## nickel in #225
DFT (PBEsol) results
remark: doubtful
mass per unit volume: 9.373 g cm⁻³
average distance from each atom to its closest neighbor: 2.450 angstrom
mean distance between the nickel site and the 12 closest atoms: 2.450 angstrom
measured: density = 8.9 g/cm³ (fibre)